First-principles data

We ran r2SCAN on rhombohedral rubidium hexahydroxostannate (R-3) and found that its dE_g/dP is 73.5 meV/GPa, its calculated V(dE_g/dV) is -2.34 eV, its calculated hydrostatic deformation potential of the lowest direct gap (dE/d ln V) is -2.30 eV and its B is 31.8 GPa.